Within a collision-limit estimate on ωB97M-V//PBE0-D3(BJ) with Lindemann falloff, the gas-phase reaction CH3CHNCH3 → CH3CHN + CH3 (remark: not checked against measurements) is found to have a log10 of the upper limit to the rate constant in s⁻¹ at 300 °C in 100 Pa of N2 of -9.6.
Within DFT-PBEsol, the band of the symmetric Si-O stretch of O bonded to two Si (mixed with the motion of the slab's own bonds; skeletal bend at Si bonded to C and three O; one mode per cell) at the reacting site after the step O-H* + SiPh(OMe)3 → O-SiPh(OMe)2* + MeOH on α-cristobalite SiO2(101) with a single-silanol density of 4.9 nm⁻² (1.6 nm² surface cell) (remark: not checked against measurements; the product may have lower forms; less sure, as it couples to atoms that were held) is found to have an absolute IR intensity A per cell (E-field perpendicular to the surface) of 1.8 km/mol.
Within r²SCAN-D4//ωB97X-D3(BJ), the gas-phase electron-impact dissociative ionization W(CO)(PH3) + e⁻ → PH3⁺ + W(CO) + 2e⁻ (remark: not checked against measurements; a ground state's spin is unsure) is found to have a 0 K thermochemical limit for the reaction of 11.16 eV.
gaseous Si(iPr)Cl2 (name: dichloro(isopropyl)silicon) was studied in ωB97M-V//ωB97X-D3(BJ), where its ΔE for cation relaxation from the neutral equilibrium structure equals -1.10 eV and its anion relaxation energy (E_relaxed − E_neutral geometry) equals -0.91 eV.
Pd(C6H4N3)(H2O)3⁺ (aq) (square planar, singlet, ligand bound by 1 ring N; ligand, in any protonation state: benzotriazole) was studied in ωB97M-V/SMD//B3LYP-D4 with 12 explicit outer waters, where its total outer-water charge (IAO) equals 0.32 e.
Within r²SCAN+rVV10, pseudomorphic vanadium on rhodium (100) (remark: this method missed its lab check on wetting) is found to have a differential formation energy per atom of monolayer 1, unstrained bulk metal reference (wetting if negative) of -0.34 eV, a ΔEf (ML 2) per atom vs. unstrained bulk metal of -0.06 eV, a ΔEf (ML 3) per atom vs. unstrained bulk metal of 0.31 eV, an areal energy cost of depositing the first monolayer from the bulk metal (negative if favorable) of -0.76 J m-2, a −E_ads per atom for the first monolayer, relative to free atoms (positive = bound) of 5.25 eV and an energy change per atom on swapping the first monolayer with the substrate's outermost layer of -1.00 eV.
The reaction P=O + H2O → P(OH)-OH of one molecule with one P=O bond in B- and P-doped silica glass with B:P:Si = 3:2:14 (simulated as Si28B6P4O75) (at one 1.46 Å bond picked for a low product, with the attacked P bonded to 4 O, and the double bond's O to 1 P) was studied in r²SCAN+rVV10 (remark: this method missed its lab check on reaction energies; the glass is a bond-switching model; other bonds change too), where its energy of reaction from the separated gas molecule and glass, negative when energetically favored equals -0.84 eV.
the surface reaction Al(N(CH3)2)2Cl(ads) → Al(N(CH3)2)Cl(ads) + N(CH3)2(ads) on RuAl(100) with Al termination was studied in harmonic transition-state theory on RPBE//rev-vdW-DF2, where its log10 of the forward rate constant in s⁻¹ at 200 °C equals 4.9, its log10 of the forward rate constant in s⁻¹ at 300 °C equals 6.4, its log10 of the forward rate constant in s⁻¹ at 400 °C equals 7.5, its log10 of the reverse rate coefficient in s⁻¹ per surface site at 300 °C, for unit coverages of the reacting species equals 10.1 and its reactive sticking coefficient at 300 °C (log10) equals -0.6.